[HSE06] Mn2FePtNi4 [P-1, no. 2] (remark: doubtful: it includes the strain energy of another functional's geometry): ΔH_mix relative to Fe3PtNi4 (C2/m) and Mn3PtNi4 (C2/m) = 79.70 meV per atom